DFT results

When the ligand transfer F* + SiBr4 → Br* + SiFBr3, which hands Br to a top Al atom (originally bonded to 4 F and 2 O) on glassy AlOF (in-plane supercell area: 1.39 nm2) is calculated with r²SCAN+rVV10 (remark: one site of one small amorphous model; the starting site has a lower form), the equilibrium length of the newly formed Br-Al bond in the optimized product structure is 2.75 Å.